DFT results

Calculations on In$_7$P$_5$As$_2$ in R3m, no. 160 (ε_[0001] = +1.2%, uniaxial) with PBEsol yield an E(ε) − E(0) of 1.152 meV/atom and a uniaxial stress σ (positive in tension) of 1.198 GPa.